Calculated properties

According to optB88-vdW//rev-vdW-DF2, CHCCHCCCHCO(a) → CHCCHCCCH(a) + CO(a) on the ruthenium (10-11) surface (remark: not checked against measurements) has an energy change of the surface reaction, each species adsorbed on its own of -0.37 eV.